With RPA, on RPBE's structures, we obtain for the (001) surface plane of SnMoO2 (C2/m) (sites: 1) a ΔE_Cl* (RPA) of -1.19 eV.